Calculated properties

At the r2SCAN+rVV10 level, a pseudomorphic double layer of zinc on the (100) surface of copper (remark: the added element's arrangement is assumed) shows a d-band center of surface-layer Zn relative to the Fermi level of -7.66 eV.